Calculated properties

Formula & Case & Theory & Remark & Diameter of the widest opening once the most weakly held molecule is removed [Å] & Fraction of the surface covered by the molecules' van der Waals spheres & Diameter of the widest opening [Å] & Mean height of the molecules' top atoms above the surface [Å] \\
\hline
bare c-TaN(100) (distorted) & full inhibitor layer of acetic acid (bound by AcOH → C2H3O2* + ½ H2), 1.54 nm² cell, 5.2 molecules per nm² & r²SCAN+rVV10 & its electronic state is in doubt; r2SCAN+rVV10's magnetism here may be an artefact & 4.2 & 0.83 & 1.3 & 4.0 \\